Computed values

Compound; Space group; System; Method; Remark; Energy of substitution [eV]
ordered In0.2Ga0.2Al0.6As; R3m; Al-site Si (SiAl) (site 3 of 3), 1 in 12; r2SCAN+SOC; doubtful: it includes the strain energy of another functional's geometry; 2.16
ordered Hf0.5Zr0.5Mo2; F-43m; Hf-site Ti (TiHf), 1 in 4; PET-OMat-S (machine-learned potential); -; 0.56
Al3NPAs; Imm2; Al-site Ge (GeAl) (site 1 of 3), 1 in 15; PBEsol+D3(BJ); doubtful: it includes the strain energy of another functional's geometry; 1.23
ordered Sc0.6In0.4N; R-3m; In-site Al (AlIn), 1 in 6; PBE; doubtful: it includes the strain energy of another functional's geometry; -2.43
SnSi5Ge6; C2; Sn-site Sb (SbSn), 1 in 4; MACE-MPA-0 (machine-learned potential); -; -0.07
Mg4SnSiO8; F-43m; Ga substituting for Mg, 1 in 8; rSCAN; doubtful: it includes the strain energy of another functional's geometry; 4.29
Ti2HfN3; I4/mmm; N-site B (BN) (next to 4 Hf and 2 Ti), 1 in 15; SevenNet-0 (machine-learned potential); -; 2.88
Ti8C5; R-3m; C-site N (NC) (site 3 of 3), 1 in 10; PBEsol; -; -2.35
Ba3N; P6_3/mcm; Ba-site Y (YBa), 1 in 18; PBEsol; -; -0.35
CuAl4; I4/mmm; Ni substituting for Cu, 1 in 5; LDA; doubtful: it includes the strain energy of another functional's geometry; -0.90
HfZrS4; P2/m; As substituting for S (next to 1 Hf and 2 Zr), under +2% of biaxial strain in the (100) plane ({0001} on the underlying hexagonal axes), 1 in 16; r2SCAN+rVV10; doubtful: it includes the strain energy of another functional's geometry; 3.01
Sn6CuAu5; C2/m; Au-site Ga (GaAu) (site 1 of 3), 1 in 15; PET-OMAD-S (machine-learned potential); -; 0.43